[optB86b-vdW] NiW2 (I4/mcm, #140): density of states within about 0.4 eV of the Fermi level = 0.944 states/eV per atom
[HSE06+BSE] ordered In0.25Ga0.25Al0.5N (P-42m, #111), (110) plane strained biaxially by +0.8%: refractive index at 589 nm with excitons = 2.453
[DFT-r2SCAN] ordered Mg2In0.5Ga0.5NbN4 (Pm, #6) (remark: without LO-TO splitting): highest zone-center phonon = 816 cm-1
[DFT-HSE06] Al5As4InSb2 (P3m1, #156) (remark: doubtful: the gap is so narrow that the bands may be inverted): hole mass (harmonic mean over directions) = 0.228 m_e
[DFT-HSE06] ordered KCuSe0.25S0.75 (Imm2, #44), (010) plane strained biaxially by -1.2%: volume = 22 Å³/atom
[DFT-PBEsol] Ca2CN2I2 (C2/m): shear modulus (Hill average) = 8.80 GPa, Young's modulus (Hill average) = 22.26 GPa, Poisson's ratio (Hill average) = 0.265, longitudinal speed of sound in a polycrystal = 2.799 km/s, transverse speed of sound in a polycrystal = 1.582 km/s
[PET-OMat-S (machine-learned potential)] InN3Sc2 (P-3m1, #164), +1% [0001] uniaxial strain: mean lattice thermal conductivity at 300 K = 9.271 W/(m K), lattice thermal conductivity across the c axis at 300 K = 10.48 W/(m K), lattice thermal conductivity along the c axis at 300 K = 6.849 W/(m K), mean lattice thermal conductivity at 300 K with a single isotope of each element = 9.277 W/(m K)
[HSE06+D3] Br2ClI (C2/m, #12), (001) plane strained biaxially by +1.5%: lattice constant a = 17.36 Å, lattice constant b = 7.264 Å, lattice constant c = 5.010 Å, density = 3.555 g/cm³, mean distance to the nearest neighbour = 2.505 Å, shortest distance from Br to its first shell of neighbours = 2.377 Å
[DFT (LDA)] Fe3S4 (Fd-3m) (remark: doubtful): magnetic moment = 0.2 μB/atom
[DFT-PBEsol] S4Se3Zn7 (R3m, #160): hole mass (harmonic mean over directions) = 0.369 m_e, shear modulus (Hill average) = 31.55 GPa, Young's modulus (Hill average) = 82.59 GPa, elastic constant C11 = 116.9 GPa, elastic constant C12 = 54.53 GPa
[DFT-PBEsol] Al2LuO6Y (R-3, #148), constrained to the YScAl2O6 lattice: lowest optical phonon at the zone centre (negative if imaginary) = 97.00 cm⁻¹, mean electronic relative permittivity = 3.650, long-wavelength refractive index (mean over directions) = 1.911, birefringence (extraordinary less ordinary index) = -0.023
[PET-OMAD-S (machine-learned potential)] GaLiS4Sn (I-4, #82) (remark: without LO-TO splitting): highest zone-center phonon = 370 cm-1